When the (31-43) twin boundary of WC-structured TaN is calculated with r²SCAN (remark: not checked against measurements; a lower structure may exist), the work of separation (W<sub>sep</sub>) is 3.42 J/m^2. When the Σ51 (772)[1-10] symmetric tilt grain boundary in bcc Mo is calculated with RPBE (remark: not checked against measurements), the work of separation (W<sub>sep</sub>) is 3.79 J/m^2. We ran GGA-PBEsol on the Σ5 [001] (430)/(100) asymmetrical tilt grain boundary in face-centered cubic aluminum (remark: not checked against measurements) and found that its work of separation (W<sub>sep</sub>) is 1.75 J/m^2. We ran RPBE on the CsCl-type IrAl(110) / 7.9 Cl atoms per nm² / CsCl-type IrAl(110) junction (listed from the bottom up, close-packed rows parallel) (remark: the same calculation in r2SCAN missed its lab check; an idealized interface; a small or negative work is unsure) and found that its smallest work of separation among the possible fracture planes is -0.10 J/m^2. We ran r²SCAN on the Σ57 (445)[1-10] symmetric tilt grain boundary in CsCl-type NiAl (remark: not checked against measurements; the cut leaves faces that lie above the crystal's plain ones) and found that its work of separation (W<sub>sep</sub>) is 3.72 J/m^2. We ran RPBE on the Σ7 (321)[-111] symmetric tilt grain boundary in rock-salt ZrN (remark: not checked against measurements) and found that its work of separation (W<sub>sep</sub>) is 2.03 J/m^2. When the Σ33 (714)[11-2] symmetric tilt grain boundary in diamond-cubic Si is calculated with GGA-PBEsol (remark: not checked against measurements; may depend on the cell's size), the work of separation (W<sub>sep</sub>) is 2.61 J/m^2. We ran GGA-PBEsol on the Σ31 (651)[-111] symmetric tilt grain boundary in fcc Ir (remark: not checked against measurements) and found that its work of separation (W<sub>sep</sub>) is 4.82 J/m^2.